Calculated properties

r2SCAN on HSE06 geometries predicts that C on the N site next to C on the N site (C$_{\mathrm{N}}$–C$_{\mathrm{N}}$) in sinoite (Si$_2$N$_2$O) (q = +1, S = 1/2, approximately C1 symmetry) (remark: this charge is never the stable one) has a total spin population on the C atoms of 0.85 electrons, a total spin population on the N atoms of 0.03 electrons, a total spin population on the O atoms of 0.09 electrons and a total spin population on the Si atoms of 0.04 electrons.
RPBE//rev-vdW-DF2 predicts that the reaction MoO(acac)2* → Mo(acac)2* + O* on Mo(110) (acac: acetylacetonate) has an E$_a$ from the adsorbed reactant of 0.84 eV.
ωB97M-V/C-PCM//B3LYP-D4 predicts that the HfF$_3$-OSi(OH)$_3$ + HF$_2$⁻ reaction in water (Hf–O bond breaking, Hf silicate cluster model) (extra explicit waters: 3, etchant: 1 M, path: new group binds to the metal first) (remark: this method missed its lab check; the metal has fewer neighbors than in many solids, so may react far more easily than its film; the metal may hold too few waters; ωB97M-V's barriers on metals are below measured ones; forms with a further bridge, which can be much lower, were left out) has an effective activation Gibbs energy at 25 °C (maximum rise above the lowest preceding minimum, reactants included) of 47.3 kJ/mol and a log10 of the pseudo-first-order Eyring rate constant per bond in s⁻¹ at 25 °C and 1 mol/L etchant of 4.5.
scalar-relativistic PBE0 predicts that a single gas-phase pair of neutral Au and Pb atoms (head-on impact, CM-frame energies, lowest electronic state obtained) (remark: not checked against measurements; lacks spin-orbit coupling, which matters here) has a classical turning point at 1 eV of 2.055 Å, a classical turning point at 3 eV of 1.970 Å, a classical turning point at 10 eV of 1.803 Å, a classical turning point at 30 eV of 1.591 Å and a classical turning point at 100 eV of 1.322 Å.
transition-state theory on r2SCAN+rVV10 predicts that the reaction Hf(NMe2)4 → C8H23HfN4* + H* (by C-H scission; Hf(NMe2)4 = tetrakis(dimethylamido)hafnium) at a full inhibitor layer of benzaldehyde (bound by benzaldehyde → C7H5O* + ½ H2; 2.5 per nm²) on bare Ru(0001) (1.57 nm² cell, gas at 10 Pa) (remark: not checked against measurements; the inhibitors move aside, over an unknown barrier; with estimated vibrations) has an Arrhenius parameter E$_a$ for the rate constant from the adsorbed state at 250 °C of 0.20 eV, a lg(A/s⁻¹) for the forward reaction of the adsorbed reactant, T = 250 °C of 8.6, a log10[k(250 °C)/s⁻¹] for the adsorbed precursor state reacting of 6.7, a decadic logarithm of the reverse reaction rate constant, k in s⁻¹, at 250 °C of 6.4 and a log10 γ (γ = reaction probability per collision) at 250 °C of -4.4.
rev-vdW-DF2//r2SCAN+rVV10 gives the etch step *TiCl + *Cl → TiCl2(g) (the Ti is an adatom, and takes Cl from the terrace) on Ti(0001) with 3.4 Cl/nm² on the terrace (1.19 nm² supercell) (remark: not checked against measurements; its electronic state is in doubt; r2SCAN+rVV10's magnetism here may be an artefact) a surface reaction energy before product desorption of 0.09 eV and an energy of reaction forming the adsorbed product, lowest-energy structure found of -0.13 eV.
r2SCAN+rVV10 predicts that the reaction O-H* + SiMe3Cl → O-SiMe3* + HCl (SiMe3Cl = chlorotrimethylsilane) on methylated a-SiO$_2$ (SiOCH model) with 2.8 Si-CH$_3$ and 1.4 OH per nm² (surface cell area 1.45 nm²) (remark: one patch of a glass that a learned potential made; the slab may have a lower form) has a d$_{TS}$(H–Cl) of the bond formed in the reaction of 1.87 Å, a d$_{TS}$(Si–O) of the bond formed in the reaction of 2.03 Å, a d$_{TS}$(O–H) of the bond cleaved in the reaction of 1.01 Å, a d$_{TS}$(Si–Cl) of the bond cleaved in the reaction of 2.49 Å, a lower bound on the magnitude of the imaginary vibrational frequency at the transition state of 150 cm-1 and a ZPE correction to E$_{TS}$ (reference: separated reactants) of 0.01 eV.
PBE0-D3(BJ) gives gaseous Mo(acac)3 (acac: acetylacetonate) a molecular dipole moment of 0.03 D, an ε$_{HOMO}$ of -4.91 eV, a computed energy gap between the HOMO and LUMO of 3.22 eV, a zero-point energy of 890.7 kJ/mol and a S$_m$° (T = 298 K) of 716 J/(mol K).